Simulation summary

Formula & System & Functional & WBI of the Y–O bond to the leaving group & IAO partial charge of the central Y [e] & IAO partial charge of the leaving oxygen atom [e] & Wiberg bond order of the new Y–F bond \\
\hline
intermediate in the aqueous cleavage of the Y-O bond of Y(OH)2(H2O)-OSi(OH)3 (a cluster model of a silicate of Y) by HF with H3O⁺ & 3 further explicit waters, etchant at 1 mol/L, its parts already together, a path on which the metal first binds the new group; at this point: with the bond whole and a new group other than water on the metal & ωB97M-V/SMD//B3LYP-D4 & 0.61 & 1.46 & -1.00 & 0.51 \\